Simulation summary

V3Te4 (C2/m); PBEsol; formation energy per atom -0.32 eV/atom
Cu2SiSe3 (Cc), biaxially strained by +1.5% in the (100) plane; GLLB-SC; calculated band gap E_g 1.19 eV